At the r²SCAN+rVV10 level, KGe$_{3}$As$_{3}$ in Pnma shows a per-atom electron population of the occupied K(3p) states of 6.0, a K 3p-band center vs. VBM (occupied states) of -14.84 eV, a per-atom electron population of the occupied Ge(4s) states of 1.5, a Ge 4s-band center vs. VBM (occupied states) of -8.50 eV, a per-atom electron population of the occupied Ge(4p) states of 2.5 and a per-atom electron population of the occupied As(4s) states of 1.6. According to r2SCAN, Sr4Ag3Au in Pmm2 has a ΔE$_{f}$ of -0.42 eV/atom. At the r²SCAN+U level, TlNiInF$_{6}$ in P312 shows a magnetization M of 0.22 μB/atom. At the r²SCAN+rVV10 level, RhI$_{2}$Cl in C2/m shows a hole DOS effective mass of 3.1 m0, a 300 K effective density of valence-band states N$_{V}$ of 1.4e+20 per cm³ and an energy separation ΔE to the next valence band of 0.28 eV. At the r2SCAN level, ScAu5 in P-62m shows an Im ε$_{inter}$ at ħω = 3 eV of 16 and an Im ε$_{inter}$ at ħω = 5 eV of 7.1. At the r²SCAN shifted to the HSE06 gap level, AgF in P63/mmc shows a refractive index perpendicular to the c axis at 589 nm of 1.94 and a refractive index n$_{c}$ at 589 nm of 1.88. Measurements on AgF (Fm-3m) find a refractive index of 1.8 (at 589 nm). Measurements on AgF (phase not stated) find a refractive index of 1.73 (extrapolated to infinite wavelength). According to r2SCAN, MnAu in P4/mmm has a plasma frequency ω$_{p}$ of 5.91 eV, a √⟨v_F²⟩ of 8.01 ×10⁵ m/s, a λ × ρ$_{0}$ of 11.5 ×10⁻¹⁶ Ω m², a minimum plasma frequency of 5.75 eV, a highest plasma frequency ω$_{p}$ in any direction of 6.23 eV and a ρλ along the most favorable axis of 10.3 ×10⁻¹⁶ Ω m². According to r2SCAN, HfRhIrGa in I-4m2 has a V/N of 15.4 A^3/atom.